gamma-Y2Si2O7 (P21/c): theory against experiment

Thermal expansion at 300 K: calculated: DFT-r2SCAN 1.6 10⁻⁶/K; r²SCAN, quasi-harmonic to first order 1.6 10⁻⁶/K | lab: 4 10⁻⁶/K (γ, approximate); 3.9 10⁻⁶/K (γ, ceramic, 300 to 1527 K)
Young's modulus: calculated: r²SCAN+rVV10 170.9 GPa; DFT-r2SCAN 172 GPa; MACE-MPA-0 (machine-learned potential) 155.7 GPa; DFT-PBE 162.2 GPa | lab: 155 GPa (γ, ceramic)
Density: calculated: DFT-PBEsol 4.073 g/cm³; DFT-PBE 3.958 g/cm³; DFT-r2SCAN 4.05 g/cm³ | lab: 4.04 g/cm³ (γ, theoretical (X-ray) density)